DFT results

r²SCAN+D3(BJ) predicts that Sc₃B₅N₈ (space group P3m1, no. 156) has a ΔE_f of -0.51 eV/atom. PBE+D3(BJ) predicts that TaW₂MoSe₈ (space group Pmm2, no. 25) (biaxial ε_∥ = -1%, (010) plane) has a maximum first-shell bond length around molybdenum of 2.535 Å and a strain perpendicular to the (010) plane of 0.379 %.